When the (0001) surface of titanium(III) oxide (Ti2O3) [R-3c] (6.9 Å film) is calculated with r²SCAN, the surface energy per unit area is 1.8 J m-2.
We ran GGA-PBEsol on the (001) surface of rutile-type CaBr2 [P42/mnm] (8.8 Å film) and found that its surface energy per unit area is 0.4 J m-2.
When the (0001) surface of Fe2O3 [R-3c] (6.6 Å film) is calculated with rigid-ion Morse (force field), the surface energy per unit area is 3.6 J m-2. Experimentally, Fe2O3 (haematite, R-3c) has a mean surface energy of 1.357 J/m² (surface free energy in vacuo).
We ran GGA-PBE on the (001) surface of B20 nickel monosilicide (4.5 Å film) and found that its surface energy per unit area is 0.9 J m-2.
When the (001) surface of Rh2Al9 intermetallic [P21/c] (13.0 Å film) is calculated with SevenNet-0 (machine-learned potential), the surface energy per unit area is 1.1 J m-2.
We ran MEAM (force field) on the (010) surface of Fe3Co intermetallic [Cmmm] (4.0 Å film) and found that its surface energy per unit area is 2.3 J m-2.
We ran vdW-DF-C09 on the (100) surface of ε-Ag3Sn [Pmmn] (7.2 Å film) (remark: doubtful: it includes the strain energy of another functional's geometry) and found that its surface energy per unit area is 1.1 J m-2.
We ran SevenNet-0 (machine-learned potential) on the (10-10) surface of thallium pyrovanadate (Tl4V2O7) [P-3m1] (5.3 Å film) and found that its surface energy per unit area is 0.2 J m-2.